First-principles data

Q: What does r2SCAN on HSE06 geometries give for niobium on the hafnium site neighboring tin on the hafnium site in monoclinic HfO2 (P21/c, No. 14) (charge 0, spin 1/2, about C1 symmetry, nucleus: Nb with 7 O at 1.98 to 2.27 Å, part of the defect and with the most spin)?
A: The integrated spin magnetization in the atom's Voronoi volume is 0.723 electrons.

Task: estimate the r2SCAN on HSE06 geometries result for rhenium on the silicon site in 4H-SiC (4H polytype, charge 0, spin 1/2, on the hexagonal site of Si, about Cs symmetry, nucleus: Si with 4 C at 1.88 to 1.90 Å, 3.12 Å from the atom with the most spin, mean of 2 alike) (remark: a mean over unlike nuclei or directions).
Answer: integrated spin magnetization in the atom's Voronoi volume 0.006 electrons

Task: estimate the DD-PBE0 on HSE06 geometries result for arsenic on the nitrogen site neighboring iron on the gallium site in wurtzite GaN (P63mc, No. 186) (charge +1, spin 2, about C3v symmetry, nucleus: Ga with 4 N at 1.92 to 1.98 Å, 2.85 Å from the atom with the most spin, mean of 3 alike) (remark: may be spin-contaminated).
Answer: integrated spin magnetization in the atom's Voronoi volume 0.003 electrons

Q: What does HSE06 give for a substitutional gold atom neighboring interstitial manganese in diamond cubic Si (Fd-3m, No. 227) (charge +1, spin 3/2, about C3v symmetry, nucleus: Si with 3 Si at 2.35 to 2.37 Å, 1 Au at 2.50 Å and 1 Mn at 2.72 Å, 2.72 Å from the atom with the most spin, mean of 3 alike) (remark: may be spin-contaminated; sensitive to the k-mesh)?
A: The integrated spin magnetization in the atom's Voronoi volume is -0.182 electrons, the s contribution to the site's PAW-sphere spin magnetisation is -0.010 electrons and the local p-channel spin population (PAW-sphere projection) is -0.074 electrons.